When CuNi3CaB (P6/mmm) is calculated with MS-B86bl, the DOS within ~0.4 eV of E_F is 0.376 states/eV per atom. When a neutral vacant O site (Va_O) in a sheet of Y2OBr2 (20 atoms per supercell) is calculated with r²SCAN (remark: doubtful), the work function φ is 4.3 eV. When a neutral vacant Nb site (Va_Nb) in PtNbGe (P-6m2) (36-atom host supercell, chemical potentials taken from the elemental phases) is calculated with r²SCAN, the E_form is 0.4 eV. We ran r²SCAN on SnMnCs2Te4 (P-1) and found that its maximum spin magnetic moment on a single atom is 4.505 μB. We ran r²SCAN on Cr replacing Zn (Cr_Zn) in ZnTi2N MAX phase (1/8 substitution) and found that its energy of substitution is 1.0 eV. We ran BEEF-vdW on Al3AgAu4Ca2 (P-4m2) and found that its DOS within ~0.4 eV of E_F is 0.420 states/eV per atom. When Ti4HfC2N3 (I4mm) is calculated with r²SCAN, the atomic volume is 10 Å³/atom. We ran r²SCAN on Ga replacing Al (Ga_Al) (site 3 of 3) in Al5Sc4Ba (P4/mmm) (1/20 substitution) and found that its DOS within ~0.4 eV of E_F is 0.557 states/eV per atom. When the (10-10) surface plane of MoTaAs2 (P-3m1) (t_film = 11.5 Å) is calculated with r²SCAN, the calculated energy gap is 0.0 eV. When Pt replacing Ge (Pt_Ge) in L21 Co2FeGe (1/8 substitution) is calculated with TM, the DOS within ~0.4 eV of E_F is 0.502 states/eV per atom, the electron spin polarization in an energy window around E_F is -19.10 %, the total spin magnetic moment of the cell is 44.02 μB and the maximum spin magnetic moment on a single atom is 2.888 μB. When Ga replacing Mg (Ga_Mg) (site 1 of 2) in MoMg3N4 (Pmn21) (1/12 substitution) is calculated with TASK, the calculated widest band gap in the vicinity of the Fermi level is 3.444 eV and the calculated HOMO-LUMO gap is 0.018 eV. When BIn3Sb2As2 (Cmm2) is calculated with r²SCAN, the calculated energy gap is 0.0 eV. We ran LDA on Cl substituting for Se (next to 2 Pt and 1 Ta) in a sheet of TaPtS2Se2 (6.25% Cl) and found that its work function φ is 5.1 eV. We ran r²SCAN on a neutral In vacancy (6-fold site) in Cu2In3 (P-3m1) (30-atom cell) and found that its DOS within ~0.4 eV of E_F is 0.336 states/eV per atom. We ran SevenNet-l3i5 (machine-learned potential) on the (100) surface plane of Pd2SrSi2 (I4/mmm) (t_film = 6.4 Å) and found that its surface energy σ is 0.8 J/m2. When a neutral As-on-Pd antisite in Sr3Pd2As3 (P21/m) (32-atom cell) is calculated with r²SCAN, the average outward breathing displacement of the defect's nearest neighbours is 0.181 Å and the largest atomic shift in the host crystal is 0.228 Å. When V8O19N (P1) is calculated with LDA+U, the maximum spin magnetic moment on a single atom is 0.485 μB. We ran PET-OMat-S (machine-learned potential) on SnFeMnTa (F-43m) and found that its atomic volume is 14 Å³/atom. We ran Stillinger-Weber (force field) on ZnCd2SeTe2 (I-4m2) (remark: without LO-TO splitting) and found that its top zone-centre optical mode is 266 cm^-1. When an ultrathin sheet of thallous fluoride (Pbcm) (1 ML) is calculated with rev-vdW-DF2, the cleavage energy is 0.2 J/m2. When the (110) surface plane of Al4AgNi3 (P4/mmm) (t_film = 10.2 Å) is calculated with LDA, the work function φ is 4.8 eV. When WCu4 (C2/m) is calculated with PET-OMat-S (machine-learned potential), the atomic volume is 13 Å³/atom. When the (0001) surface plane of Ag2Au2Mg3 (R-3m) (t_film = 6.7 Å) is calculated with PBEsol, the DOS within ~0.2 eV of E_F is 0.343 states/eV per atom. We ran r²SCAN on the (100) surface plane of SnCd2GeP4 (I-4) (t_film = 8.7 Å) and found that its surface energy σ is 0.8 J/m2.